DFT results

compound	functional	remark	activation barrier from reactants adsorbed at infinite separation [eV]
the reaction cyclo[C(CC)CCHCCHCH]* + O* → cyclo[C(CC)CCCCHCH]* + OH* on Ru(10-11)	r²SCAN+rVV10//rev-vdW-DF2	the same calculation in rev-vdW-DF2 missed its lab check	1.69
the reaction CH3C(C)O* + O* → CH2C(C)O* + OH* on Mo(321)	r²SCAN+rVV10//rev-vdW-DF2	the same calculation in rev-vdW-DF2 missed its lab check	1.40